reaction HCHO* → CH2* + O* on Ru(0001) precovered with 1.3 COD per nm², 1.59 nm² cell, cod: 1,5-cyclooctadiene
functional: rev-vdW-DF2
remark: this method missed its lab check on clean surfaces' barriers; the clean surface's cell may differ in width
ΔEa,app (covered − clean), with gas-phase reference states: -0.01 eV